Calculated properties

PET-OMat-S (machine-learned potential) predicts that RuNi3Cu4 (space group #115) has an elastic stiffness c44 of 97.12 GPa, a Poisson's ratio from the Hill-averaged bulk and shear moduli of 0.342, an isotropic aggregate VP of 5.224 km/s, an aggregate shear-wave velocity VS of 2.562 km/s and a ΘD (elastic) of 376.9 K.

SevenNet-l3i5 (machine-learned potential) gives FePtPdNi (space group #119) an elastic stiffness c44 of 101.8 GPa, a Poisson's ratio from the Hill-averaged bulk and shear moduli of 0.334, an isotropic aggregate VP of 4.735 km/s, an aggregate shear-wave velocity VS of 2.364 km/s and a ΘD (elastic) of 332.3 K.

PET-OMat-S (machine-learned potential) gives MgSnC2N4 (space group #166) an elastic stiffness c44 of 6.87 GPa, a Poisson's ratio from the Hill-averaged bulk and shear moduli of 0.423, an isotropic aggregate VP of 5.026 km/s, an aggregate shear-wave velocity VS of 1.831 km/s and a ΘD (elastic) of 257.9 K.

MACE-MPA-0 (machine-learned potential) gives YSbO4 (space group #141) an elastic stiffness c44 of 45.66 GPa, a Poisson's ratio from the Hill-averaged bulk and shear moduli of 0.324, an isotropic aggregate VP of 5.980 km/s, an aggregate shear-wave velocity VS of 3.051 km/s and a ΘD (elastic) of 411.1 K.